We ran ωB97X-D3(BJ) on the reactant complex of the gas-phase ligand exchange Nb(N(CH3)2)5 + AlH(CH3)2 → NbH(N(CH3)2)4 + Al(N(CH3)2)(CH3)2 (singlet) and found that its length of the Nb–N bond that is cleaved in the reaction is 2.33 Å, its MBO(Nb–N) for the bond broken during the reaction is 0.40, its length of the Al–H bond that is cleaved in the reaction is 1.61 Å, its MBO(Al–H) for the bond broken during the reaction is 0.94, its niobium–hydrogen distance for the bond that the reaction forms is 3.79 Å and its niobium-hydrogen bond order from Mayer analysis for the bond that the reaction forms is 0.00.